Formula; System; Method; Remark; Result
a-InGaZnO4; "O atom (bonded to 1 In, 1 Ga and 2 Zn; to 1 Ga and 2 Zn without the defect; 2.89 Å from the defect) at interstitial H (charge -1; as H on metal; nearest metals Zn at 1.7 Å, Ga at 1.8 Å, Zn at 2.7 Å, Ga at 2.9 Å and Zn at 3.0 Å)"; LAK on r2SCAN geometries; "such values missed their lab check; a learned potential made the glass; usually not the lowest form at this charge"; quadrupole coupling C_Q of ¹⁷O 1.96 MHz
α-cristobalite SiO2(101) with 4.9 Q³ silanols/nm²; "surface O atom (bonded to H and Si, and to Ge of the adsorbate; donating an H bond to O; 0.3 Å below the adsorbate-free surface's top heavy atom) beside intact adsorbed GeH2, coverage 0.61 per nm²"; r2SCAN ΔSCF on r2SCAN+rVV10 geometries; "its lab check passed, but had no case like this; at best metastable, as a reacted form is lower"; "core-level O 1s binding energy (from the vacuum level of the adsorbate-free surface, calibrated to one measured line) 539.36 eV; core-level O 1s binding-energy shift (relative to the substrate's own line) 1.39 eV; initial-state part of the O 1s shift (relative to the substrate's own line) 1.32 eV; final-state (screening) part of the O 1s shift (relative to the substrate's own line) 0.07 eV"